Simulation summary

| formula | symmetry | system | method | DOS within ~0.2 eV of EF [states/eV per atom] |
|---|---|---|---|---|
| hafnium platinum silicide (HfPtSi2) | Pmc2_1, No. 26 | (010) facet, 20.4 Å film | DFT-LDA | 0.565 |